DFT results

compound; symmetry; case; theory; remark; result
conversion of HF + Ti(NH2)3(NHTi(NH2)3) to TiF(NH2)3 + Ti(NH2)4 in water; -; undissociated molecules at 1 mol/L in pure water, no explicit solvent; DLPNO-CCSD(T)/CBS//B3LYP-D4 plus ωB97M-V/SMD solvation; "checked against only a few measurements; the continuum hydrates HF too weakly"; Gibbs energy of reaction at 25 °C -54.6 kJ/mol
single gas-phase pair of neutral Ne and Y atoms; -; lowest electronic state found, classical scattering by the repulsive part of the potential, by centre-of-mass energy; scalar-relativistic r2SCAN; not checked against measurements; "momentum-transfer cross section (at 100 eV) 3.12 Å²; momentum-transfer cross section (at 300 eV) 1.78 Å²; momentum-transfer cross section (at 1000 eV) 0.891 Å²; momentum-transfer cross section (at 3000 eV) 0.402 Å²"
the gas-phase reaction SiFI3 → SiFI + I2; -; -; r2SCAN+rVV10//PBE0-D3(BJ); not checked against measurements; reaction enthalpy at 298 K 298.3 kJ/mol
amorphous 4:2:3 indium-gallium-zinc oxide; -; "O atom (bonded to 3 In and 1 Ga; 3.47 Å from the defect) at an O vacancy (charge +2; the missing O was bonded to 2 In and 2 Zn; nearest metals Zn at 2.3 Å, In at 2.5 Å, Zn at 2.6 Å, In at 3.1 Å and In at 3.3 Å)"; LAK on r2SCAN geometries; "such values missed their lab check; a learned potential made the glass"; quadrupole coupling C_Q of ¹⁷O -2.94 MHz
bare amorphous HfO2 substrate; -; inhibitor layer of (dimethylamino)trimethylsilane (bound by SiMe3(NMe2) → SiC3H9* + C2H6N*), 1.19 nm² cell; r2SCAN+rVV10; "this method missed its lab check on layers' densities and losses; one more molecule would fit; one patch of a glass that a learned potential made; sensitive to the site"; "reaction energy per added molecule (from 0 to 0.8 per nm²) -2.20 eV; reaction energy per added molecule (from 0.8 to 1.7 per nm²) -1.24 eV"
clean (100)-oriented MgO surface; -; "N atom (bonded to 2 C and Zr, and to Mg of the surface; one of 3 alike) of intact adsorbed ZrCp(NMe2)3, coverage 0.71 per nm²"; HSE06 ΔSCF on r2SCAN+rVV10 geometries; "not checked against measurements; a bond of the surface opens"; core-level N 1s binding-energy shift (relative to N bonded to 2 C and Zr in gaseous ZrCp(NMe2)3) -0.60 eV
Ga–P oxidation by H2O2(aq) in GaP modeled as the GaCl2(H2O)-PH2 cluster; -; 3 further explicit waters, etchant at 1 mol/L, multistep oxidation; LC-ωPBE-D3(BJ)/SMD//B3LYP-D4; "this method missed its lab check; the change with temperature is unreliable; B3LYP-D4 and ωB97M-V disagree, so the saddle may be misplaced; the metal has fewer neighbors than in many solids, so may react far more easily than its film; the metal may hold too few waters; ωB97M-V's barriers on metals are below measured ones"; log10 of the Eyring rate per bond in s⁻¹ (80 °C, 1 mol/L of etchant) -7.1
a shorted capacitor of wurtzite Al0.67Sc0.33N (0001) between Ti-ended TiC(111) electrodes; -; 8 cation planes thick, ordered alloy with zigzag chains of the rarer cation, rock-salt TiC strained to fit the film, abrupt single-domain model; TASK on r2SCAN+rVV10 geometries; "the same calculation in HSE06 missed its lab check; the electrode is strained by up to 7.1%; a band edge is near the Fermi level in r2SCAN+rVV10, so carriers may spill into the film"; "electron barrier (interface that the polarization points away from) 0.92 eV; electron barrier (interface that the polarization points toward) 0.37 eV; hole barrier (interface that the polarization points away from) 2.93 eV; hole barrier (interface that the polarization points toward) 3.48 eV"
clean (110)-oriented RuAl surface; -; "surface Al atom (bonded to 6 Ru and 3 Al, and to Cl of the adsorbate; level with the adsorbate-free surface's top heavy atom) beside reacted HfCl4 (split into Cl3Hf (on Al and Ru) and Cl (on Al and Ru)), coverage 1.00 per nm²"; r2SCAN on r2SCAN+rVV10 geometries; other products may be lower; "Bader charge of Al (ground state) 1.91 e; Bader charge of Al (with the core hole, counting its charge) 0.56 e"
amorphous Si3N4 surface with 4.3 NH2 nm⁻² and 4.3 NH nm⁻²; -; "reaction N-H* + HfCp(NMe2)3 → N-Hf(C5H5)(NMe2)2* + HNMe2 (HfCp(NMe2)3 = (cyclopentadienyl)tris(dimethylamido)hafnium) at a full inhibitor layer of 1,2,4-triazole (bound by triazole + NH2* → C2H2N3* + NH3; 3.4 per nm²), less one molecule per cell,, 1.16 nm² cell, gas at 10 Pa"; transition-state theory on rev-vdW-DF2//r2SCAN+rVV10; "not checked against measurements; a lower path may exist; an unconfirmed saddle; its edge-sharing tetrahedra may be unusually reactive; one patch of a glass that a learned potential made; the slab has a lower form; with estimated vibrations"; "Arrhenius activation energy of the reaction from the adsorbed state (250 °C) 1.63 eV; log10 of the rate constant of the reaction from the adsorbed state in s⁻¹ (250 °C) -6.1; log10 of the reverse rate constant in s⁻¹ (250 °C) 11.2; log10 of the reaction probability per collision (250 °C) -16.0"
reaction Ta(Cp)* + H* → Ta* + CpH* on Si-terminated TaSi2(10-12); -; -; harmonic transition-state theory on RPBE//rev-vdW-DF2; "the saddle is only one stage's, and another may be higher; DFT didn't follow the whole path"; "log10 of the forward rate constant in s⁻¹ (200 °C, per site at unit coverages) -30.4; log10 of the forward rate constant in s⁻¹ (300 °C, per site at unit coverages) -22.9; log10 of the forward rate constant in s⁻¹ (400 °C, per site at unit coverages) -17.7; log10 of the backward rate constant in s⁻¹ (300 °C, per site at unit coverages) 1.7"
amorphous 3:1:2 indium-gallium-zinc oxide; -; "O atom (bonded to 2 In, 1 Ga and 1 Zn; 3.93 Å from the defect) at an O vacancy (charge 0; the missing O was bonded to 2 In, 1 Ga and 1 Zn; nearest metals Ga at 1.5 Å, In at 1.9 Å, Zn at 2.0 Å, In at 2.6 Å and Ga at 3.0 Å)"; LAK on r2SCAN geometries; "such values missed their lab check; a learned potential made the glass"; quadrupole coupling C_Q of ¹⁷O 1.51 MHz
beta-gallium oxide; C2/m; Si_O center, on the 4i site with 3 Ga neighbours at a mean 1.87 Å; DFT-HSE06; the host's gap may be too narrow; "transition level above valence band (+4/+2) 3.23 eV; transition level below conduction band (+4/+2) 1.00 eV; transition level above valence band (+2/0) 3.36 eV; transition level below conduction band (+2/0) 0.87 eV"
coherent epitaxial film of Al0.25Ga0.75As on the (001) surface of GaAs; -; model's 40 As atoms bonded to three Ga and one Al in the Al0.25Ga0.75As in a stack; PBEsol on HSE06 geometries; "atoms' shifts narrowly missed their lab check; one small model of the interface; the alloy is an ordered stand-in; includes this model's interface dipole"; "mean initial-state As 3d binding-energy shift (relative to the mean line inside the GaAs) -0.09 eV; lowest initial-state As 3d binding-energy shift (relative to the mean line inside the GaAs) -0.09 eV; highest initial-state As 3d binding-energy shift (relative to the mean line inside the GaAs) -0.09 eV"
amorphous InGaZnO4 (cooled at 3 K/ps); -; "Ga atom (bonded to 5 O; 3.11 Å from the defect) at interstitial H (charge -1; as H on metal; nearest metals Zn at 1.7 Å, In at 2.0 Å, Ga at 2.4 Å, Zn at 3.0 Å and Ga at 3.1 Å)"; DFT-r2SCAN; "such values missed their lab check; a learned potential made the glass; usually not the lowest form at this charge"; "quadrupole coupling C_Q of ⁷¹Ga 13.4 MHz; field-gradient asymmetry η 0.23"
slab model of the orthorhombic Pca21 ZrO2 (011) surface (free-standing, 8 cation layers); -; polar axis c, at -1.5% biaxial strain, bare, faces named by its polarization as cut; one-shot HSE06 on r2SCAN+rVV10 orbitals and geometries; "not checked against measurements; the film left that phase as it relaxed, and what it became depends on the search"; "excess energy per surface area (mean of both faces, relative to the equally strained crystal) 1.132 J/m²; energy relative to the bulk monoclinic (P21/c) phase without strain 401.2 meV per cation"
gas-phase dissociative electron attachment e⁻ + SiCl3(OSiMe3) → SiCl2(OSiMe3) + Cl⁻; -; -; r2SCAN-D4//ωB97X-D3(BJ); not checked against measurements; thermochemical threshold energy at 0 K 1.13 eV
MoNI* decomposition to MoN* + I* over Mo/N-terminated β-Mo2N(001); -; -; r2SCAN+rVV10//rev-vdW-DF2; the same calculation in rev-vdW-DF2 missed its lab check; activation barrier from the adsorbed reactant 0.27 eV
aqueous half-reaction [VO2Cl2]⁻ + H2O + H⁺ + e⁻ ⇌ [VOCl2(OH)(H2O)]⁻; -; -; r2SCAN-D4/SMD//B3LYP-D4 with 12 explicit outer waters; the method's mean absolute error on like measurements is 0.30 V; standard reduction potential vs SHE 0.44 V
electron-impact ion-pair formation from gas-phase BCl2(O2CH) yielding BCl2⁺ and O2CH⁻; -; -; r2SCAN-D4//ωB97X-D3(BJ); not checked against measurements; thermochemical threshold energy at 0 K 9.38 eV
unfunctionalized Cu2O(111); -; ordered monolayer of the thiol C12H26S (R-SH → RS* + H*, R = dodecyl, H* on a surface anion), 3.23 molecules per nm², 1 per cell; BEEF-vdW on rev-vdW-DF2 geometries; "this kind of calculation missed its lab check; such changes were mostly too negative; a non-stoichiometric surface may be more stable; includes a rearrangement of the surface"; change in work function on coating (the step in the vacuum level, with no band bending) -1.26 eV
gas-phase dissociative ionization e⁻ + GeMe3(SiH3) → GeMe2(SiH3)⁺ + CH3 + 2 e⁻; -; -; CCSD(T)//ωB97X-D3(BJ); not checked against measurements; thermochemical threshold energy at 0 K 9.87 eV
clean W(110); -; (2,4-dimethylpentadienyl)(ethylcyclopentadienyl)ruthenium adsorbed, 1.13 nm² cell; r2SCAN+rVV10; "crowded by its periodic images; the adsorbed molecule has a nearly broken bond"; molecular adsorption energy (negative if bound) -4.43 eV
amorphous In-Ga-Zn oxide (In:Ga:Zn = 10:1:1); -; "In atom (bonded to 6 O; 2.56 Å from the defect) at interstitial H (charge -1; as a hydroxyl; nearest metals In at 2.6 Å, Zn at 2.6 Å, In at 2.7 Å, In at 2.8 Å and Zn at 2.9 Å)"; DFT-r2SCAN; "such values missed their lab check, which had only other elements; a learned potential made the glass; it may ionize in a larger cell; metals trap two of the electrons, and in HSE06 such forms are almost never as stable as charge +1"; "quadrupole coupling C_Q of ¹¹⁵In 138 MHz; field-gradient asymmetry η 0.82"
reaction Al(C2H5)2* + CuCl* → Al(C2H5)2Cl* + Cu* on θ-CuAl2(001); -; -; non-spin-polarized r2SCAN+rVV10//rev-vdW-DF2 in VASP; "the same calculation in rev-vdW-DF2 missed its lab check; these minima needn't be the lowest"; "forward barrier from the local minimum just before the transition state 0.659 eV; reverse barrier from the local minimum just after the transition state 0.537 eV"
one added water molecule (whole or as two hydroxyls) in amorphous In-Zn oxide (In:Zn = 1:3); -; at a site beside a void where it rests at charge 0 as two hydroxyls, with O bonded to Zn at 2.05 Å, Zn at 2.10 Å, In at 2.15 Å, and O bonded to Zn at 2.04 Å, Zn at 2.08 Å, Zn at 2.10 Å; DFT-r2SCAN; "a learned potential made the glass; not checked against measurements, and a related check on crystals missed; one site in one model"; energy as two hydroxyls less that as the whole molecule -0.38 eV
O⁻ formation from gaseous GeO(OH) by electron-induced ion-pair dissociation, leaving Ge(OH)⁺; -; -; B2GP-PLYP-D3(BJ)//ωB97X-D3(BJ); not checked against measurements; thermochemical threshold energy at 0 K 9.37 eV
amorphous In-Ga-Zn oxide (In:Ga:Zn = 2:3:1); -; "In atom (with a share of the trapped electrons; neighbours O at 2.13, 2.21, 2.22 and 2.42 Å; nearest metal Ga at 2.69 Å; 2.03 Å from the defect) at an O vacancy (charge 0; the missing O was bonded to 1 In, 1 Ga and 1 Zn; nearest metals Ga at 1.4 Å, Zn at 2.0 Å, In at 2.0 Å, In at 3.3 Å and Zn at 3.4 Å)"; DFT-r2SCAN; "not checked against measurements; a learned potential made the glass; with the core hole its sign may differ"; "initial-state In 1s binding-energy shift (relative to its element's mean in the defect-free film) 0.20 eV; initial-state In 1s binding-energy shift (relative to the same atom without the defect) -0.03 eV"
TS for inward diffusion of C at Mo(110); -; 1.8 C atoms/nm², between its most stable site on the surface and that up to 2.15 Å deep; rev-vdW-DF2; -; "vibrational frequency of C in the fixed host (lower of two modes across the path) 518 cm⁻¹; vibrational frequency of C in the fixed host (higher of two modes across the path) 634 cm⁻¹"
N at the Σ5 (210)[001] symmetric tilt grain boundary in fcc Rh; -; interstitial, 6.19 solute atoms per nm²; LAK + Landauer transport; the same calculation in r2SCAN missed its lab check on pure metals' clean boundaries; "specific resistance added to the clean boundary's 0.306 fΩ m²; specific resistance 0.608 fΩ m²; mean electron reflection probability 59.1 %; Landauer conductance per area 0.9718 ×10¹⁵ S/m²"
aqueous cleavage of the Si-O bond of Si(C3H7)(OH)2-OSiH3 (a cluster model of a low-k film or a silane's monolayer) by HF with H3O⁺; -; 3 further explicit waters, etchant at 1 mol/L, its parts already together, associative path; ωB97M-V/SMD//B3LYP-D4; "this method missed its lab check; in ωB97M-V/SMD it lies below a neighboring minimum, so is no barrier from that side"; Gibbs energy of the third transition state relative to the separated reactants (Si-O breaks, 25 °C) 46.1 kJ/mol
In3AlAs4; P-43m; Ni on In's site, an ordered alloy, in the growth that favours it most, with chemical potentials relative to the elements of -0.38 eV for Ni and -0.47 eV for In; r2SCAN+rVV10 with HSE06 band edges; not checked against measurements; "formation energy with Fermi level at valence band top (charge 0) 1.75 eV; formation energy with Fermi level at valence band top (charge -1) 2.22 eV; formation energy with Fermi level at valence band top (charge -2) 3.59 eV; formation energy with Fermi level in mid gap 1.70 eV"